Computed values

| compound | space group | system | functional | electronic DOS in a window of about ±0.4 eV centered on the Fermi energy [states/eV per atom] |
|---|---|---|---|---|
| PdNi3Ga3Al | No. 146 | neutral vacancy on the Al sublattice, periodic cell with 32 atoms | BEEF-vdW | 0.464 |